Computed values

RaMnSbF [P4/nmm, No. 129] by HSE06 (remark: not the ground state) -> electronic density of states near the Fermi level (within about 0.2 eV) 0.131 states/eV per atom, spin polarisation of the electronic states near the Fermi level -57.73 %, highest spin magnetic moment among all atomic sites 4.491 μ_B